{"compound": "CoNiSi₂(001) slab", "space_group": "#4", "system": "film 17.9 angstroms in thickness", "method": "DFT-r2SCAN", "surface energy [J/m2]": 1.36}